Simulation summary

We ran r2SCAN+U on Mn3TiO8 [P63mc] and found that its m* of holes parallel to the (001) plane is 3.2 m_e and its hole effective mass along c is 2.6 m_e. When triclinic C₁₃H₇Cl₃O₂ [P1̄] is calculated with r2SCAN+rVV10, the me* (DOS) is 8.6 m_e, the effective density of states in the conduction band at 300 K is 6.3e+20 cm⁻³, the splitting between the lowest and second-lowest conduction bands is 0.01 eV, the mh* is 6.6 m_e, the hole DOS effective mass is 7.6 m_e and the valence band effective density of states Nv at 300 K is 5.3e+20 cm⁻³. When tetragonal HfZrPdAg [P4mm] is calculated with r²SCAN, the absorptive part of the interband relative permittivity at 3 eV is 17 and the absorptive part of the interband relative permittivity at 5 eV is 8.7. We ran r2SCAN+rVV10 shifted to the HSE06 gap on C12H10CdCl2N2O6 [P21/c] and found that its threshold energy for direct absorption of 1 per micrometer is 5.01 eV, its computed excess of the optical onset over the energy gap is 0.41 eV, its threshold energy for direct absorption of 10 per micrometer is 5.07 eV, its absorption coefficient at 589 nm from direct transitions is 0.00 per μm and its ideal solar cell efficiency for a 0.5 μm thick absorber with direct absorption only is 0.0 %. We ran r²SCAN on monoclinic PdAuZn₆ [C2/m] and found that its elastic constant C44 is 17.9 GPa, its elastic constant C55 is 48.2 GPa, its elastic constant C66 is 52.1 GPa, its elastic constant C15 is -7.1 GPa, its elastic constant C25 is 13.9 GPa and its elastic constant C35 is 22.2 GPa. We ran r²SCAN on tetragonal Ti₅Si₄ [P4₁2₁2] and found that its Ti 3d PDOS at EF (states/eV/Ti atom) is 0.94 and its Si 3p PDOS at EF (states/eV/Si atom) is 0.093. We ran r²SCAN on cubic BaNiAl [P2₁3] and found that its B0 is 46 GPa. When monoclinic Rb₃Ce₂HoS₆ [C2/m] is calculated with r2SCAN+rVV10, the ΔHf is -2.1 eV atom⁻¹. When tetragonal BaRh₂Si₂ [I4/mmm] is calculated with r²SCAN (remark: metallic, and in good metals electrons carry most of the heat), the ratio of bulk modulus to shear modulus is 1.49, the speed of sound (longitudinal) is 4.75 km s⁻¹, the shear sound velocity is 2.83 km s⁻¹, the average acoustic velocity is 3.13 km s⁻¹, the Debye characteristic temperature is 340 K and the glass limit of κ_lat is 0.77 W/m·K. We ran r²SCAN on cubic Y₄Ga₁₂Ge [Im3̄m] and found that its absorptive part of the interband relative permittivity at 0.5 eV is 123, its absorptive part of the interband relative permittivity at 0.75 eV is 69, its absorptive part of the interband relative permittivity at 1 eV is 55, its absorptive part of the interband relative permittivity at 1.25 eV is 61, its absorptive part of the interband relative permittivity at 1.5 eV is 50 and its absorptive part of the interband relative permittivity at 2 eV is 30. When Na2PtBr4 [I4/mmm] is calculated with r2SCAN+rVV10, the valence-band separation Ev1 − Ev2 is 0.00 eV. We ran r2SCAN+rVV10 shifted to the HSE06 gap on triclinic Y₆NiBr₁₀ [P1̄] and found that its long-wavelength limit of the optical refractive index n∞ is 2.63, its high-frequency dielectric constant ε∞ is 6.93, its refractive index n (λ = 589 nm) is 1.69, its Δn (long-wavelength limit) is 0.143, its optical anisotropy Δn (589 nm) is 0.222 and its threshold energy for direct absorption of 1 per micrometer is 0.97 eV.